Computed values

An Au atom occupying a Mg lattice site in B1 MgO (charge +1, spin 1, about Oh symmetry, nucleus: Mg with 6 O at 2.07 to 2.14 Å, 3.02 Å from the atom with the most spin, mean of 12 alike) was studied in r²SCAN on HSE06 geometries (remark: the isotropic part lacks core polarization), where its ²⁵Mg Fermi contact term a_iso equals 0.47 MHz and its axial component b of the ²⁵Mg hyperfine tensor (A_∥ = A_iso + 2b) equals -0.09 MHz.